DFT results

Within r2SCAN+rVV10, a slab model of the monoclinic HfO₂ (001) surface (P21/c, free-standing, 6 cation layers) (double-sided HCl adsorption, 2 per side per 26 Å² cell) (remark: not checked against measurements) is found to have an ECN of cation layer 1 from each surface, averaged over the two sides of 6.7, an ECN of cation layer 2 from each surface, averaged over the two sides of 6.6 and an ECN of cation layer 3 from each surface, averaged over the two sides of 6.7.
Within ωB97X-D3(BJ), the gas-phase reaction HfCpCl3 + SiH(OSiH3)3 → HfHCpCl2 + SiCl(OSiH3)3 (second reactant: a molecular model of a hydride; surface modeled: silica) is found to have a d(Hf-Cl) for the reacting bond of reactant 1 of 2.35 Å, a Mayer bond order of the reacting Hf-Cl bond in the first reactant of 1.10, a Hirshfeld partial charge on the Hf atom of the first reactant of 0.56 e, a r(Si-H) for the reacting bond of reactant 2 of 1.47 Å, a Mayer bond order of the second reactant's reacting silicon–hydrogen bond of 0.97 and a Si Hirshfeld charge (reaction site, second reactant) of 0.56 e.
Within PBEsol, interfacial F in the Ir(111)/SiO₂(0001) coincidence interface (crystalline SiO₂, α-quartz structure, O-terminated) (solute coverage 1 atom per 0.83 nm², 13:4 coincidence cell, 13.9° rotation, SiO₂ strained -0.4% and -0.4%) (remark: not checked against measurements; an idealized interface, with no sites tried inside the SiO2; the partner has distorted; a lower, rearranged form isn't counted) is found to have a segregation energy at the preferred site with respect to the substitutional position in bulk Ir (negative = exothermic) of -4.10 eV.
Ti_Si in β-Si₃N₄ (charge -2, spin 1, about Cs symmetry, nucleus: Ti with 5 N at 1.96 to 2.67 Å, part of the defect and with the most spin) was studied in HSE06 (remark: transition-metal guests' couplings missed their lab check; much of the isotropic part may be the PAW potential's error; the orbital term is left out, and may be large), where its ⁴⁷Ti hyperfine matrix eigenvalue with the smallest absolute value equals 22.8 MHz, its principal titanium-47 hyperfine parameter of intermediate magnitude equals 29.6 MHz, its principal value of A(⁴⁷Ti) with the largest magnitude equals 38.5 MHz and its core spin-polarisation contribution to the ⁴⁷Ti Fermi contact term equals 42.2 MHz.
Within r2SCAN, an O atom (bonded to 1 In and 3 Zn; 3.86 Å from the defect) at interstitial H (charge +1; as a hydroxyl; nearest metals Ga at 2.4 Å, Zn at 2.5 Å, Zn at 2.6 Å, Zn at 2.8 Å and Ga at 2.9 Å) in amorphous phase of In-Ga-Zn-O with 1:1:2 cation stoichiometry (remark: such values missed their lab check; a learned potential made the glass) is found to have a nuclear quadrupole coupling constant C_Q of ¹⁷O of -0.72 MHz and an EFG asymmetry parameter η of 0.57.
Within HSE06 on r2SCAN geometries, a Ga atom (bonded to 4 O; 3.57 Å from the defect) at interstitial H (charge +1; as a hydroxyl; nearest metals Ga at 2.3 Å, Ga at 2.4 Å, Zn at 2.4 Å, Ga at 2.7 Å and Ga at 2.8 Å) in amorphous Ga-Zn oxide (Ga:Zn = 5:1) (remark: such values missed their lab check; a learned potential made the glass; the sign means little, as η is near 1) is found to have a C_Q(⁷¹Ga) of -13.5 MHz.
SiH₃SiH₂SiH₂* dissociation to SiH₃SiH₂* + SiH₂* on NiSi₂(111)-Si was studied in harmonic transition-state theory on RPBE//rev-vdW-DF2, where its log10(k_f/s⁻¹) at 200 °C equals 5.5, its log10(k_f/s⁻¹) at 300 °C equals 6.7, its log10(k_f/s⁻¹) at 400 °C equals 7.6 and its log10 k_b (s⁻¹ per site, unit coverages) at 300 °C equals 5.2.
Tricarbonyl(1,3-cyclohexadiene)ruthenium adsorbed on amorphous Ta₂O₅ film surface with an areal OH density of 4.7/nm² (10 Pa gas pressure, 1.27 nm² cell) was studied in transition-state theory on HSE06-D3(BJ)//r2SCAN+rVV10 (remark: not checked against measurements; one patch of a glass that a learned potential made; the slab has a lower form), where its log10 of the fractional coverage of physisorbed or chemisorbed intact molecules in equilibrium with the gas at 250 °C, not counting reactions equals -2.8.